First-principles data

rev-vdW-DF2 on r²SCAN+rVV10 geometries gives one CO molecule in SiBCN (amorphous, 8 at% H, model formula Si28B24N54C8H10) (remark: not checked against measurements; the glass is a bond-switching model; for the intact gas, which may also react with the glass; in some cells counted from a lower form of the glass) a median over 5 cells of the minimum solution energy (relative to the free gas, negative if bound) of -0.40 eV.

r²SCAN-D4//ωB97X-D3(BJ) predicts that the gas-phase ion-pair formation e⁻ + Ir(hfac)(C2H4)2 → Ir(hfac)(C2H4)⁻ + C2H4⁺ + e⁻ (hfac: hexafluoroacetylacetonato) (remark: not checked against measurements) has a 0 K thermochemical limit for the reaction of 10.45 eV.

r²SCAN+rVV10 predicts that MeOH adsorbed on hydroxylated wurtzite ZnO(0001), with 5.6 bridging OH per nm² (coverage 0.92 per nm², intact) (remark: the slab has an unscreened polarization field; a bond of the surface opens) has a deformation energy of the surface of 0.49 eV, an adsorbate strain energy (distortion/interaction analysis) of 0.24 eV, an adsorbate-slab interaction energy, excluding deformation energies of -2.04 eV, a non-local dispersion part of the adsorption energy of -0.18 eV, a zero-point energy change upon adsorption (ΔZPE) of 0.02 eV and a highest normal-mode wavenumber of the adsorbate in the harmonic approximation of 3062 cm-1.

DFT-PBEsol predicts that the band of the Si-H stretch of SiH bonded to three Si (one mode per cell) at the reacting site after the step Si2H6(g) → Si2H5* + H* (at the two atoms of one dimer (bare Si and bare Si)) on otherwise H-passivated Si(001)-(2×1) surface (2.4 nm² cell) (remark: not checked against measurements; the product may have lower forms) has an IR intensity per cell from the dynamic dipole normal to the surface of 9.4 km/mol.

DFT-r2SCAN gives a Ga atom (bonded to 6 O; 3.60 Å from the defect) at interstitial H (charge -1; as H on metal; nearest metals Ga at 1.7 Å, In at 2.0 Å, Ga at 3.1 Å, Ga at 3.2 Å and Ga at 3.2 Å) in a-InGaO (In:Ga = 1:5) (remark: such values missed their lab check; a learned potential made the glass; usually not the lowest form at this charge; includes a lasting rearrangement of the glass) a ⁷¹Ga NMR quadrupolar coupling parameter C_Q of 11.3 MHz and an EFG tensor asymmetry of 0.35.

HISS predicts that amorphous InGaZnO4 with one O atom replaced by F (at an O site originally bonded to Ga at 1.89 Å, Zn at 1.95 Å, In at 2.12 Å, Fermi level at the conduction band minimum, against ½F2 and ½O2) (remark: a learned potential made the glass; not checked against measurements; one site in one model) has an energy of formation for charge state +1 of -0.57 eV and an energy of formation for charge state -1 of 1.80 eV.

ωB97M-V//ωB97X-D3(BJ) gives the gas-phase dissociation TaI4 → TaI3 + I (remark: not checked against measurements; includes a large, rough spin-orbit shift; a ground state's spin is unsure) a ΔE_diss(0 K) of 2.97 eV.

harmonic transition-state theory on rev-vdW-DF2 gives the dissociation of Ta(NH3)F3* into Ta(NH3)F2* and F* on N-terminated ε-TaN(10-11) (remark: this method missed its lab check on barriers; the barrier may be too low, as DFT didn't follow the whole path) a lg(k_fwd/s⁻¹) at 200 °C of 11.0, a lg(k_fwd/s⁻¹) at 300 °C of 11.4, a lg(k_fwd/s⁻¹) at 400 °C of 11.7 and a common logarithm of the rate constant of the back reaction in s⁻¹ per site, at 300 °C and unit coverages of 4.8.

rev-vdW-DF2//r²SCAN+rVV10 predicts that the reaction OH(surface) + HF(g) → F(surface) + H2O(g) on β-Si3N4(0001) with 6.0 OH and 6.0 NH per nm², after F-for-OH exchange at 4.0 per nm² (1.50 nm² cell) (remark: not checked against measurements; the starting surface has a lower form) has a mean differential reaction energy over the range from zero to this coverage of -0.35 eV and a mean ΔE_rxn from 2.0 nm⁻² up to this coverage of -0.34 eV.

PBEsol on r²SCAN+rVV10 geometries gives Si dopant on the Zr site at the 180° (100) domain wall in orthorhombic Pca2_1 ZrO2 (with the tetragonal pattern kept and the polar layers in register, charge 0, defect at (0, 0, 0) of the non-polar parent's cell, one defect per 51 Å² of wall, wall moving with oxygen staying in its cation tetrahedron) (remark: not checked against measurements; the defect partly reverses its neighbours; the wall slides freely from some places; the fixed cell favours places midway through a step; depends on the cell's width; a well on the path isn't counted; only estimated from the clean wall's barrier) an Ea for domain-wall motion past the defect (overall, easy direction) of 0.574 eV and an Ea for domain-wall motion past the defect (overall, hard direction) of 0.977 eV.

r²SCAN ΔSCF on r²SCAN+rVV10 geometries gives an N atom (bonded to H and 2 C; donating an H bond to F) of intact adsorbed imidazole on am-SiO2 with a surface F concentration of 4.1 at./nm² (coverage 0.69 per nm²) (remark: not checked against measurements; one small patch, and a learned potential made the glass; the surface is metastable, as it has a lower form) a core-level N 1s binding-energy shift (relative to N bonded to H and 2 C in gaseous imidazole) of 1.09 eV, an initial-state part of the N 1s shift (relative to N bonded to H and 2 C in gaseous imidazole) of 2.03 eV and a final-state (screening) part of the N 1s shift (relative to N bonded to H and 2 C in gaseous imidazole) of -0.94 eV.

rev-vdW-DF2//r²SCAN+rVV10 gives the reaction OH* + FC6H4NH2 → C6H5FN* + H2O on amorphous Al2O3 with 7.2 OH per nm² (1.11 nm² cell) (remark: r2SCAN+rVV10 missed its lab check on barriers; one patch of a glass that a learned potential made; the slab has a lower form) a reaction barrier from the adsorbed state of 1.51 eV and a TS energy relative to separated reactants of 0.21 eV.

PBE0-D3(BJ)//ωB97X-D3(BJ) gives the gas-phase dissociative electron attachment e⁻ + Hf(CH2SiMe3)Cl3 → HfCl3 + CH2SiMe3⁻ (remark: not checked against measurements) a 0 K thermochemical limit for the reaction of 2.78 eV.

PW6B95-D3(BJ)//ωB97X-D3(BJ) gives the gas-phase protolysis Ni(CH2CHCH2)Cp + N2H4 → Ni(CH2CHCH2)(NH2NH) + CpH (remark: the same calculation in ωB97M-V missed its lab check on activation energies) an enthalpy of activation at 298 K (singlet pathway, from separated reactants) of 110.0 kJ mol⁻¹.

RPBE//rev-vdW-DF2 gives the formation of CH2CH2I* and H* from CH3CH2I* on the Ru(0001) slab with EtCp preadsorbed at a surface density of 1.9 nm⁻² (1.59 nm² cell) (remark: the saddle is mainly another motion than the bond's breaking; a reactant or product has no intact minimum; the clean surface's cell may differ in width; the clean surface's value is doubtful; further bonds break past the saddle) an ETS(covered) − ETS(clean), both relative to the gas phase of 0.31 eV.

DFT-r2SCAN gives N-doped amorphous Ga-Zn-O (one N_O, Ga:Zn = 1:5) (charge -1, as a nitride ion, with N bonded to Zn at 1.88 Å, Zn at 1.93 Å, Zn at 1.96 Å, Zn at 2.11 Å) (remark: a learned potential made the glass) an ω_max of the defect (harmonic, host fixed) of 589 cm-1 and a Bader partial charge on that nitrogen of -1.48 e.